First-principles data

r2SCAN meta-GGA predicts that NbWCo2 [Pbcm] has a ΔH_f of 0.0 eV per atom.